DFT results

The reaction [C6H5O3P]H* + HfCl4 → [C6H5O3P]HfCl3* + HCl at a full inhibitor layer of phenylphosphonic acid (bound by PhPO3H2 + OH* → PC6H6O3* + H2O; 3.4 per nm²) on amorphous SiO2 film surface with an areal OH density of 4.1/nm² (slab cell with a surface area of 1.45 nm²) was studied in r2SCAN+rVV10 (remark: not checked against measurements; a chelated product may be lower; one patch of a glass that a learned potential made; the slab has a lower form), where its reaction energy from the separated reactants to the separated products equals 0.28 eV. The reaction [C3H4F3S]* + MoO2Cl2 → Cl* + [C3H4F3S]MoO2Cl at a full inhibitor layer of CF3C2H4SH (bound by CF3C2H4SH → C3H4SF3* + ½ H2; 5.6 per nm²) on clean TiN(100) surface (slab cell with a surface area of 1.78 nm²) was studied in r2SCAN+rVV10 (remark: not checked against measurements; in the adsorbed product the ligand only bridges to the surface; other bonds change too), where its adsorbed-product state energy with respect to the isolated reactants equals -0.79 eV. Within rev-vdW-DF2//r2SCAN+rVV10, the reaction [C4H10O3Si]H* + Hf(NMe2)4 → [C4H10O3Si]Hf(NMe2)3* + HNMe2 (Hf(NMe2)4 = tetrakis(dimethylamido)hafnium) at a full inhibitor layer of butyltrihydroxysilane (bound by Si(nBu)(OH)3 → SiC4H11O3* + ½ H2; 5.1 per nm²), less one molecule per cell, on clean Ru(0001) (slab cell with a surface area of 1.57 nm²) (remark: not checked against measurements; a product has no bond to the surface, and might desorb; the reference layer relaxed to a lower form) is found to have an adsorbed-product state energy with respect to the isolated reactants of -0.32 eV and a reaction energy from the separated reactants to the separated products of -0.13 eV. The reaction MoO2Br2 → MoO2Br* + Br* at a full inhibitor layer of bis(dimethylamino)dimethylsilane (bound by SiMe2(NMe2)2 → SiC4H12N* + C2H6N*; 1.3 per nm²) on clean W(110) (slab cell with a surface area of 1.48 nm²) was studied in r2SCAN+rVV10 (remark: not checked against measurements; other bonds change too; the inhibitors move aside, over an unknown barrier), where its adsorbed-product state energy with respect to the isolated reactants equals -4.69 eV. The reaction MoH(C5H5)2* + H2 → MoH2(C5H5)* + CpH on amorphous HfO2 with 6.7 OH per nm² after the reaction O-H* + MoCp2H2 → O-MoH(C5H5)2* + H2 (slab cell with a surface area of 1.19 nm²) was studied in rev-vdW-DF2//r2SCAN+rVV10 (remark: not checked against measurements; one patch of a glass that a learned potential made; the reference surface relaxed to a lower form), where its adsorbed-product state energy with respect to the isolated reactants equals 0.41 eV, its reaction energy from the separated reactants to the separated products equals 1.35 eV, its energy of the separated products relative to the separated reactants, with surface annealing equals 0.87 eV and its product desorption energy equals 0.94 eV. The reaction [C4H9S]* + MoCl5 → Cl* + [C4H9S]MoCl4 at a full inhibitor layer of butanethiol (bound by BuSH + NH2* → C4H9S* + NH3; 3.4 per nm²), less one molecule per cell, on Si(100)-(2×1), with one NH2 and one H on each dimer, and every NH2 on the same side of the row (1.18 nm² cell) was studied in HSE06-D3(BJ)//r2SCAN+rVV10 (remark: not checked against measurements), where its reaction energy from the separated reactants to the separated products equals -0.32 eV. Within r2SCAN+rVV10, the reaction Ru(tmm)(CO)3 → Ru(tmm)(CO)2* + CO* (Ru(tmm)(CO)3 = tricarbonyl(trimethylenemethane)ruthenium) at a full inhibitor layer of HCOOH (bound by HCOOH → CHO2* + ½ H2; 6.7 per nm²), less one molecule per cell, on clean Cu(111) (slab cell with a surface area of 1.48 nm²) (remark: not checked against measurements; the inhibitors move aside, over an unknown barrier) is found to have an adsorbed-product state energy with respect to the isolated reactants of 0.02 eV. Within r2SCAN+rVV10, the reaction C6H11* + H2O → C6H12O + H* at a full inhibitor layer of 3-hexyne (bound by hexyne + H* → C6H11*; 2.8 per nm²) on wz-CoO(0001) with 5.7 bridging OH nm⁻², as a model of the native oxide on cobalt (slab cell with a surface area of 1.40 nm²) (remark: this method missed its lab check on layers' densities and losses) is found to have an adsorbed-product state energy with respect to the isolated reactants of -0.26 eV, a reaction energy from the separated reactants to the separated products of 1.01 eV and a product desorption energy of 1.27 eV. The reaction Mo(PhEt)2 → C16H19Mo* + H* (by C-H scission, with the H going to the surface's N; Mo(PhEt)2 = bis(ethylbenzene)molybdenum) on bare cubic-phase TaN(100) with a distortion (slab cell with a surface area of 1.54 nm²) was studied in rev-vdW-DF2//r2SCAN+rVV10 (remark: not checked against measurements; a structure isn't fully relaxed; its electronic state is in doubt; the ideal slab's distortion is peculiar to this cell), where its adsorbed-product state energy with respect to the isolated reactants equals -1.14 eV. The reaction WCl5 → WCl* + Cl* + Cl* + Cl* + Cl* on clean Mo(110) (slab cell with a surface area of 1.12 nm²) was studied in RPBE//r2SCAN+rVV10 (remark: not checked against measurements), where its adsorbed-product state energy with respect to the isolated reactants equals -5.58 eV. The reaction Ru(PhEt)* + H2 → Ru(H2)* + PhEt on amorphous MoO3 with 4.1 OH per nm² (a model of molybdenum's native oxide), carrying the product of Ru(PhEt)(Et-chd) → Ru(PhEt)* + Et-chd (slab cell with a surface area of 1.46 nm²) was studied in rev-vdW-DF2//r2SCAN+rVV10 (remark: not checked against measurements; a structure isn't fully relaxed; its electronic state is in doubt; one patch of a glass that a learned potential made; the precursor's own reaction is doubtful), where its reaction energy from the separated reactants to the separated products equals 1.24 eV. The reaction Ru(cymene)(chd·H)* + H2 → RuH(cymene)(chd·H)* + H* (with that H on an atom that held the fragment) on β-Si3N4(0001) with 6.0 OH and 6.0 NH per nm², carrying the product of O-H* + Ru(cymene)(chd) → O-Ru(cymene)(chd·H)* (1.50 nm² cell) was studied in r2SCAN+rVV10 (remark: not checked against measurements; a product has no bond to the surface, and might desorb; other bonds change too; the slab has a lower form), where its reaction energy from the separated reactants to the adsorbed products, with the surface annealed equals -0.42 eV. The reaction MoH2(C5H5)* + H2 → MoH3(C5H5)* + H* (with that H on an atom that held the fragment) on amorphous WO3 with 4.1 OH per nm² (a model of tungsten's native oxide), carrying the product of O-H* + MoCp2H2 → O-MoH2(C5H5)* + CpH (slab cell with a surface area of 1.46 nm²) was studied in r2SCAN+rVV10 (remark: not checked against measurements; its electronic state is in doubt; one patch of a glass that a learned potential made), where its reaction energy from the separated reactants to the adsorbed products, with the surface annealed equals -0.46 eV.